Computed values

According to r2SCAN+rVV10+SOC, a freestanding sheet of PtNb2Se6 in #12 (2 monolayers) has a density of electronic states g(E) within roughly 0.2 eV on either side of the Fermi level of 0.185 states/eV per atom.

At the GGA-PBEsol level, the PtIn4 (1 0 1) surface in #125 (d_slab = 4.3 Å) shows a surface energy σ of 0.71 J/m2.

According to MACE-MPA-0 (machine-learned potential), TaPd9Ga2 in #139 has a formation energy from the elements of -0.51 eV/atom.

According to MGGAC, the ScFe4As2 (1 0 0) surface in #136 (d_slab = 6.9 Å) has a density of electronic states g(E) within roughly 0.2 eV on either side of the Fermi level of 0.525 states/eV per atom, a spin polarization ratio near the Fermi energy of -47.41 % and a maximum local spin moment of 2.872 μ_B.

According to r²SCAN, MnFeIr4Ga8 in C2/m has a bulk modulus K of 167 GPa.

According to WC, the TiCo3 (1 0 0) surface in #139 (d_slab = 3.6 Å) (remark: doubtful: it includes the strain energy of another functional's geometry) has a surface energy σ of 2.87 J/m2.

According to r2SCAN+SOC, a neutral Ir-on-Zn antisite (Ir_Zn) (next to 4 Ir and 6 Zn) in SrIr5Zn7 in #5 (26-atom host supercell) has a density of electronic states g(E) within roughly 0.4 eV on either side of the Fermi level of 0.653 states/eV per atom.

At the GGA-PBEsol level, a neutral Ge monovacancy (V_Ge) (6-fold site) in Ni6HfGe4 in #187 (relative to the pure elements, supercell of 33 atoms) shows an E_form of 2.27 eV.

According to AM05, a neutral Ca-on-As antisite in Ca3AsP2 in P-62m (36-atom cell, from the pure elements) (remark: doubtful: it includes the strain energy of another functional's geometry) has an E_form of 3.65 eV.

At the HSE level, a Tl atom occupying an In lattice site (Tl_In) in Rh3In in #139 (substitution level 1/8) shows a density of electronic states g(E) within roughly 0.4 eV on either side of the Fermi level of 0.561 states/eV per atom.

According to GGA-PBEsol, Ca3InN3 in Cmcm has a bulk modulus K of 77 GPa.

According to HSE, a neutral Al-on-Zn antisite in ZnVAlO4 in Imma (28-atom cell, from the pure elements) (remark: doubtful: it includes the strain energy of another functional's geometry) has an E_form of -2.11 eV.

At the HSE level, NaLiFe2P2 in #99 (remark: doubtful: the cells may be in different spin or electronic states, so their differences needn't come from the stated change) shows a density of electronic states g(E) within roughly 0.4 eV on either side of the Fermi level of 0.295 states/eV per atom.

According to WC, TiPt2Ga in #59 has a density of electronic states g(E) within roughly 0.4 eV on either side of the Fermi level of 0.580 states/eV per atom.

At the r²SCAN level, a neutral Zn monovacancy (V_Zn) in ZrZn3 in #194 (24-atom supercell, Zn-rich conditions) shows an E_form of 1.56 eV.

At the HSE06+D3(BJ) level, an Ag atom occupying a Bi lattice site (Ag_Bi) (3-fold site) in laitakarite (Bi4Se3) (substitution level 1/16) (remark: doubtful: it includes the strain energy of another functional's geometry) shows a substitution energy of 1.29 eV.

At the N12-SX level, a (100) film of PtSiS (about 9 Å thick, with Te for the outermost S) shows a computed VBM–CBM gap of 0.63 eV.

According to vdW-DF-cx, the BaSr2Zn (1 1 0) surface in #99 (d_slab = 5.7 Å) (remark: doubtful: it includes the strain energy of another functional's geometry) has a surface energy σ of 0.68 J/m2.

At the r2SCAN+SOC level, the (110) surface of Li2PtAl in F-43m (8.5 Å film) shows a density of electronic states g(E) within roughly 0.2 eV on either side of the Fermi level of 0.335 states/eV per atom.

At the DFT-LDA level, a Sr atom occupying a K lattice site (Sr_K) in KReO4 in #15 (substitution level 1/4) (remark: doubtful) shows a total magnetization of the cell of 0.058 μ_B and a maximum local spin moment of 0.059 μ_B.

At the GGA-PBEsol level, the CsKPt2O4 (0 1 0) surface in #38 (d_slab = 12.7 Å) shows a surface energy σ of 0.14 J/m2.

According to HSE, the (110) surface of TaNb4Mn5 in P4/mmm (8.6 Å film) has a magnetization M of 0.69 μ_B/atom.

At the PET-OMat-S (machine-learned potential) level, Ni5Ge in C2/m shows a V/N of 11.1 Å3/atom.

According to GGA-PBEsol, the NdY3S6 (0 1 0) surface in #11 (d_slab = 3.9 Å) has a surface energy σ of 0.55 J/m2.